Within hybrid DFT (HSE06), TlBiCdF6 (P-6) is found to have a calculated minimum vertical gap between the valence and conduction bands of 4.06 eV, a theoretical density of 7.99 g/cm^3 and an E_compound − E_competing phases of 54 meV per atom. Ta7Ni7B2P5 (Amm2) (compare: mixture) was studied in DFT-LDA, where its LDA-calculated energy gap equals 0.00 eV. Within hybrid DFT (HSE06), Ba2Pb(OH)6 (R-3) is found to have a calculated minimum vertical gap between the valence and conduction bands of 4.50 eV. Cs2Tl7F9 (P3) was studied in hybrid DFT (HSE06), where its calculated minimum vertical gap between the valence and conduction bands equals 4.30 eV. Within DFT (r2SCAN), UCuP2 (I4/mmm) (remark: the crystal is unstable) is found to have an energy released on reaction with ice of 1.70 eV per molecule. Within r²SCAN+rVV10, CsAgCrF6 (Imma) is found to have a largest atom-resolved magnetic moment of 2.09 Bohr magnetons, a volume magnetization μ_0M of 0.16 T, an abs(P(E_F)) of 100 % and an energy by which FM order is favored over the best competing order of 23 meV per magnetic atom. LiCu2Al (Fm-3m) was studied in DFT (PBE), where its enthalpy of formation equals -0.2 eV atom⁻¹. Ni4PdPt (C2/m) was studied in DFT (r2SCAN), where its largest atom-resolved magnetic moment equals 0.90 Bohr magnetons, its volume magnetization μ_0M equals 0.62 T, its abs(P(E_F)) equals 77 % and its energy by which FM order is favored over the best competing order equals 60 meV per magnetic atom.